Calculated properties

We ran RPBE-D3//r2SCAN+rVV10 on SiMe3Cl adsorbed on α-cristobalite SiO2(101) with 4.9 OCH3 per nm² (coverage 0.61 per nm², intact) (remark: not checked against measurements; distant slab atoms move, so it may depend on the cell's size) and found that its adsorption energy (negative if bound) is -0.41 eV. We ran r2SCAN on substitutional Ru on the Al sublattice at the NiAl(110)/bcc Ta(110) coincidence interface (one solute atom per 0.70 nm², with Ta strained 0.1% and 0.1% to fit a 2:3 surface-cell match at 0° rotation) (remark: this method missed its lab check; an idealized interface, with no sites tried inside the Ta; the conductor would break within itself first) and found that its Rice-Wang change in the work of separation per solute atom (negative if embrittling) (solute on the NiAl fracture surface) is 1.06 eV and its change in the work of separation per area (solute on the NiAl fracture surface) is 0.24 J/m². We ran r2SCAN-D4//ωB97X-D3(BJ) on gaseous As(NH2)(NHtBu)2 (name: aminobis(tert-butylamino)arsine) (remark: not checked against measurements) and found that its vertical ionization energy is 7.11 eV and its adiabatic ionization energy is 6.98 eV. When Ru on the Si site at the Σ11 (113)[1-10] symmetric tilt grain boundary in fluorite NiSi2 (solute concentration at the boundary of 1 atom/0.72 nm²) is calculated with r2SCAN (remark: not checked against measurements), the segregation energy from a substitutional site in bulk NiSi2 (negative if bound) (most stable site) is -0.81 eV. We ran r2SCAN on vacancy-mediated sodium diffusion on the beryllium sublattice in bromellite (BeO) (path: the lowest for long-range travel within one plane, charge -3) (remark: the pair may not be bound; not checked against measurements) and found that its lowest principal value of the saddle's elastic dipole less the ground state's orientation average (positive if it expands the crystal) is -3.9 eV, its middle principal value of the saddle's elastic dipole less the ground state's orientation average (positive if it expands the crystal) is 3.3 eV and its highest principal value of the saddle's elastic dipole less the ground state's orientation average (positive if it expands the crystal) is 9.4 eV. We ran HSE06 on Au on Si's site next to interstitial Mn in diamond cubic Si (Fd-3m) (charge 0, spin 2, about Cs symmetry, nucleus: Si with 4 Si at 2.32 to 2.36 Å, 4.83 Å from the atom with the most spin) (remark: sensitive to the k-mesh) and found that its net spin on the atom (in its Voronoi cell) is 0.034 electrons, its net s spin on the atom (in its PAW sphere) is 0.005 electrons, its net p spin on the atom (in its PAW sphere) is 0.013 electrons and its net d spin on the atom (in its PAW sphere) is 0.001 electrons. We ran LAK ΔSCF on r2SCAN geometries on an O atom (of a hydroxyl; neighbours Ga at 1.93 Å (which has 4 O), Zn at 2.08 Å (5 O), In at 2.22 Å (6 O); H at 1.015 Å; 1.01 Å from the defect) at interstitial H (charge -1; as a hydroxyl; nearest metals Ga at 2.4 Å, Zn at 2.5 Å, In at 2.6 Å, In at 2.8 Å and In at 2.9 Å) in amorphous indium gallium zinc oxide with an atomic ratio of In:Ga:Zn = 3:1:1 (remark: a learned potential made the glass; it may ionize in a larger cell; metals trap two of the electrons, and in HSE06 such forms are almost never as stable as charge +1; includes a lasting rearrangement of the glass; without the cell's charged background, about 0.2 eV higher per unit of positive charge) and found that its core-level O 1s binding-energy shift (relative to its element's mean in the defect-free film) is 2.12 eV. We ran r2SCAN on an O atom (bonded to 1 Ga and 2 Zn; to 1 Ga and 3 Zn without the defect; 3.72 Å from the defect) at an O vacancy (charge 0; the missing O was bonded to 4 Zn; nearest metals Zn at 1.6 Å, Zn at 1.9 Å, Zn at 1.9 Å, Zn at 3.0 Å and In at 3.6 Å) in amorphous indium gallium zinc oxide with an atomic ratio of In:Ga:Zn = 1:1:4 (remark: such values missed their lab check; a learned potential made the glass) and found that its quadrupole coupling C_Q of ¹⁷O is 3.61 MHz and its field-gradient asymmetry η is 0.57. We ran ωB97M-V with measured sublimation enthalpies on the reaction Ni(CH2CHCH2)2(g) + H2(g) → Ni(s) + 2 CH3CHCH2(g) (remark: this method missed its lab check) and found that its reaction enthalpy at 298 K is -2.30 eV. When HF-covered tetragonal SrTiO3(001), SrO-terminated, at 0.8 HF per nm², starting from the bare surface (surface unit cell of 1.21 nm²) is calculated with r2SCAN+rVV10 (remark: from a provisional projection), the mean ICOHP of the intact back bonds to O before the modification (surface Sr bonded to 1 F of the added atoms) is -0.64 eV and the mean ICOHP of the intact back bonds to O after the modification (surface Sr bonded to 1 F of the added atoms) is -0.53 eV. When a Si atom (in SiH3; bonded to 3 H, and to 2 O of the surface) of the adsorbed product of the step O-H* + SiH3(NSi2H6) → O-SiH3* + disilazane on hydroxylated monoclinic HfO2(-111) surface (2.3 terminal OH/nm², 2.3 bridging OH/nm²) (surface concentration Γ = 0.76 nm⁻²) is calculated with r2SCAN+rVV10 (remark: the product may have lower forms), the shortest bond length Si-H is 1.48 Å, the longest bond length Si-H is 1.72 Å, the shortest bond length Si-O (to the surface) is 1.64 Å, the longest bond length Si-O (to the surface) is 1.71 Å and the height above the adsorbate-free surface's top heavy atom is 0.2 Å. We ran PBE0-D3(BJ)/SMD//B3LYP-D4 on the aqueous cleavage of the Si-N bond of SiF3-NHSiF3 (a cluster model of silicon nitride) by HF2⁻ (3 further explicit waters, etchant at 1 mol/L, associative path) (remark: this method missed its lab check) and found that its Gibbs energy of the reactant complex relative to the separated reactants (25 °C) is 22.1 kJ/mol, its Gibbs energy of the first transition state relative to the separated reactants (Si-O forms, 25 °C) is 26.2 kJ/mol, its Gibbs energy of the first intermediate relative to the separated reactants (adduct, 25 °C) is -21.9 kJ/mol, its Gibbs energy of the second intermediate relative to the separated reactants (adduct, 25 °C) is -23.9 kJ/mol, its Gibbs energy of the third transition state relative to the separated reactants (Si-F forms and 2 H transfers, 25 °C) is 18.9 kJ/mol and its Gibbs energy of the third intermediate relative to the separated reactants (adduct, 25 °C) is -15.8 kJ/mol. We ran transition-state theory on HSE06-D3(BJ)//r2SCAN+rVV10 on the etch step (*N)2(*NH)SiF + HF(g) → (*N)(*NH)SiF2 + *NH (HF breaking the Si-N back bond (to *N)) on β-Si3N4(0001) slab covered with 6.0 F/nm² and 6.0 NH/nm² (1.50 nm² supercell) (remark: r2SCAN+rVV10 missed its lab check on barriers) and found that its log10 of the rate of crossing the barrier in s⁻¹ (from the gas at 1 Torr, per free site, 25 °C) is -15.2, its log10 of the rate of crossing the barrier in s⁻¹ (from the gas at 1 Torr, per free site, 250 °C) is -7.8, its log10 of the rate of crossing the barrier in s⁻¹ (from the gas at 1 Torr, per free site, 600 °C) is -3.8 and its log10 of the rate constant of crossing the barrier in s⁻¹ (from the adsorbed state, 25 °C) is -8.1. We ran rev-vdW-DF2//r2SCAN+rVV10 on the reaction YI* + F* + SiI4(g) → YI2* + SiFI3(g) at a top Y atom (originally bonded to 3 O and 3 F) on fluorinated bixbyite Y2O3(111), with 3.1 F per nm² (1.94 nm² cell) (remark: not checked against measurements; a state may be metastable) and found that its reaction energy of the ligand's uptake is -0.15 eV. When randomly placed Ti atoms on Mo sites in Mo (Im-3m, #229) (12.0 defects per 100 lattice sites) is calculated with r2SCAN on PBEsol geometries, the density of states at the Fermi level is 0.50 states/(eV atom). We ran r2SCAN+rVV10 on the reaction O-H* + O-AlEt2* → (O)2AlEt* + C2H6 (later ligand exchange; following O-H* + AlEt3 → O-AlEt2* + C2H6; the grafted Al is bonded to one O and one OH of the surface) on amorphous Ta2O5 with an areal OH density of 4.7 groups/nm² (surface cell area 1.27 nm²) (remark: one patch of a glass that a learned potential made) and found that its Bader charge of the reacting O atom at the transition state is -1.37 e, its Bader charge of the reacting H atom at the transition state is 0.46 e, its Bader charge of the reacting Al atom at the transition state is 2.48 e and its Bader charge of the reacting C atom at the transition state is -0.56 e. We ran rev-vdW-DF2 on Ru(CO)5 adsorbed on Al-terminated RuAl(100) precovered with 16.1 H per nm² (1.61 nm² surface supercell) and found that its net Bader charge on the adsorbate is -3.86 e, its work function change on adsorption is -0.19 eV and its highest harmonic wavenumber of the adsorbate is 2066 cm-1. We ran harmonic transition-state theory on r2SCAN+rVV10//rev-vdW-DF2 on the dissociation of adsorbed HCOOH into adsorbed COOH and H on Ru(0001) with 1.9 preadsorbed Cp ligands per nm² (1.59 nm² surface supercell) (remark: the same calculation in rev-vdW-DF2 missed its lab check on clean surfaces' barriers) and found that its log10 of the forward rate constant in s⁻¹ (200 °C) is 13.0, its log10 of the forward rate constant in s⁻¹ (300 °C) is 13.1, its log10 of the forward rate constant in s⁻¹ (400 °C) is 13.1 and its log10 of the backward rate constant in s⁻¹ (300 °C, per site at unit coverages) is 3.6. We ran r2SCAN on a Ge dangling bond (backed by two Si and one Ge) with added OH near the interface of SiO2 on relaxed Si0.25Ge0.75(001) (located in Si0.25Ge0.75, interface 1 at a distance of 1.4 Å) (remark: one site in one model; the site was built around H, so may be tight; a lower structure may be missing; its depth differs with its charge; not checked against measurements) and found that its passivation reaction energy (negative if exothermic) exchanging atoms with O2 molecules and H2 molecules (Fermi level at mid-gap of Si0.25Ge0.75) is -3.16 eV and its passivation reaction energy (negative if exothermic) from H2O, releasing 1/2 H2 (Fermi level at mid-gap of Si0.25Ge0.75) is -0.67 eV. We ran LAK ΔSCF on r2SCAN geometries on an In atom (with a share of the trapped electrons; neighbours O at 2.14, 2.21, 2.22 and 2.36 Å; H at 1.96 Å; nearest metal Zn at 2.80 Å; 1.93 Å from the defect) at an O vacancy with one H 2.2 Å away (charge -1; as H on metal; the missing O was bonded to 2 In and 1 Ga; the metals nearest to the vacant site are In at 1.4 Å, In at 1.9 Å, Ga at 2.9 Å, Zn at 3.0 Å and Ga at 3.1 Å) in amorphous InGaZnO4 of low density (5.53 g/cm³) (remark: not checked against measurements; a learned potential made the glass; it may ionize in a larger cell; metals trap two of the electrons, and in HSE06 such forms are almost never as stable as charge +1; without the cell's charged background, about 0.2 eV higher per unit of positive charge) and found that its core-level In 3d binding-energy shift (relative to its element's mean in the defect-free film) is -0.50 eV. We ran HSE06 ΔSCF on r2SCAN+rVV10 geometries on an O atom (bonded to C and Al; accepting an H bond from O; one of 3 alike) of intact adsorbed Al(OMe)3 on hydroxylated α-Al2O3(0001) slab carrying 15.3 bridging OH groups per square nanometer of surface (surface concentration Γ = 0.73 nm⁻²) (remark: its lab check passed, but had no case like this) and found that its core-level O 1s binding energy (from the vacuum level of the adsorbate-free surface, calibrated to one measured line) is 535.95 eV and its core-level O 1s binding-energy shift (relative to the substrate's own line) is 1.79 eV. When P on Al's site in AlSb (F-43m) (charge +1, 1 unpaired electron, no free-carrier scattering, 1e20 defects/cm³) is calculated with PBEsol (partly with r2SCAN force constants) + T-matrix and Boltzmann transport (remark: the same calculation in r2SCAN missed its lab check on dopants that give free carriers; the defect's scattering is probably a little low; leaves out scattering by the defect's spin or reorientation; from a small supercell, whose images affect the defect strongly), the mean phonon-defect scattering rate from the force-constant change alone (0.5 THz) is 0.16 ns⁻¹, the mean phonon-defect scattering rate from the force-constant change alone (1 THz) is 3.9 ns⁻¹, the mean phonon-defect scattering rate from the force-constant change alone (1.5 THz) is 63 ns⁻¹, the mean phonon-defect scattering rate from the force-constant change alone (2 THz) is 34 ns⁻¹ and the mean phonon-defect scattering rate from the force-constant change alone (3 THz) is 12 ns⁻¹. We ran r2SCAN on r2SCAN+rVV10 geometries on a surface N atom (bonded to 3 Ga, and to C of the adsorbate; 0.1 Å below the adsorbate-free surface's top heavy atom) beside intact adsorbed Mo(CO)6 on bare (10-10) face of GaN (surface concentration Γ = 1.01 nm⁻²) and found that its Bader charge of N (ground state) is -1.50 e and its Bader charge of N (with the core hole, counting its charge) is -1.32 e. We ran PBEsol on rescaled r2SCAN geometries on a free-standing 2.33 nm diameter [100] nanowire of NiAl (Pm-3m, #221) (longitudinal transport at 300 K, one 104-atom Al52Ni52 unit per period) (remark: not checked against measurements) and found that its ballistic conductance is 42.2 G₀, its ballistic conductance per cross-sectional area is 0.767 ×10¹⁵ S/m², its ratio to the bulk's ballistic conductance per area is 0.771 and its ratio to the bulk's conductivity (at the same constant relaxation time) is 0.448. We ran HSE06 on r2SCAN geometries on an O atom (bonded to 4 In; 3.10 Å from the defect) at an O vacancy (charge +2; the missing O was bonded to 3 In; nearest metals In at 2.0 Å, In at 2.3 Å, Zn at 3.3 Å, In at 3.3 Å and In at 3.6 Å) in amorphous In-Zn oxide (In:Zn = 2:1) (remark: such values missed their lab check; a learned potential made the glass; the structure isn't a minimum in HSE06; includes a lasting rearrangement of the glass) and found that its quadrupole coupling C_Q of ¹⁷O is -2.19 MHz. When gaseous InCl2(StBu) (name: (tert-butanethiolato)dichloroindium) is calculated with binary-encounter-Bethe (BEB) theory on G0W0 levels//ωB97X-D3(BJ) (remark: this method missed its lab check), the peak total electron-impact ionization cross section is 25.9 Å². When an O atom (bonded to 1 In and 2 Ga; 2.63 Å from the defect) at interstitial H (charge -1; as H on metal; nearest metals In at 1.7 Å, Ga at 2.7 Å, In at 2.8 Å, Ga at 2.8 Å and Ga at 3.4 Å) in a-In-Ga-O (cation ratio In:Ga = 1:1) is calculated with HSE06 on r2SCAN geometries (remark: such values missed their lab check; a learned potential made the glass; usually not the lowest form at this charge), the quadrupole coupling C_Q of ¹⁷O is 4.68 MHz. When the cleavage by F⁻ with NH4⁺ of the Si–N bond of Si(OSiH3)3–NHSiH3, a silicon oxynitride cluster, in aqueous medium (associative reaction path, 1 M etchant as a preformed complex, 3 added explicit waters) is calculated with PBE0-D3(BJ)/SMD//B3LYP-D4 (remark: this method missed its lab check), the Gibbs energy of the product complex relative to the separated reactants (25 °C) is 6.2 kJ/mol. We ran HSE06 on interstitial carbon (C(i)) in zircon-type HfSiO4 (in the lowest-energy configuration along its migration path) (remark: a rival form or path lies close; not checked against measurements) and found that its lowest principal value of the elastic dipole (positive if it expands the crystal) (charge +4, Fermi level at the valence band top) is 9.0 eV, its middle principal value of the elastic dipole (positive if it expands the crystal) (charge +4, Fermi level at the valence band top) is 13.3 eV and its highest principal value of the elastic dipole (positive if it expands the crystal) (charge +4, Fermi level at the valence band top) is 23.0 eV. We ran ωB97M-V//ωB97X-D3(BJ) on the gas-phase dissociation dmae⁺ (rearranged) → CH2NMe2⁺ + HCHO (parent molecule: 2-dimethylaminoethoxyl radical) (remark: not checked against measurements) and found that its dissociation energy at 0 K is 1.01 eV. When the Ti-O pair (Ti on Nb's site and interstitial O) in Nb (Im-3m, #229) (supercell, N_sites = 108) is calculated with RPBE on rescaled r2SCAN geometries (remark: not checked against measurements), the binding energy (of the most stable configuration found, positive if they attract) is 0.478 eV. We ran PBEsol on HSE06 geometries on the nitrogen–hydrogen complex (N(B)–H(i)) in hexagonal BN (at the measured lattice, charge -2, spin 1/2, about C1 symmetry, nucleus: B with 4 N at 1.48 to 1.51 Å, 1.5 Å from the atom with the most spin) and found that its isotropic ¹¹B hyperfine coupling a is -10.4 MHz, its axial ¹¹B hyperfine coupling b (A∥ = a + 2b) is 2.13 MHz, its quadrupole coupling eQVzz/h of ¹¹B is -0.97 MHz and its net spin on the atom (in its Voronoi cell) is 0.003 electrons.